DFT results

crystal, method, remark, atomic adsorption energy with respect to the isolated atom (negative means binding) [eV]
"Ru/MgO(100) (single adatom, bare surface)", r2SCAN+rVV10, this method missed its lab check on metal adatoms, -1.332
single Ru adatom on one pseudomorphic layer of Pt grown on Ir(111), RPBE, the same calculation in r2SCAN+rVV10 missed its lab check on metal adatoms; the added element's arrangement is assumed, -3.293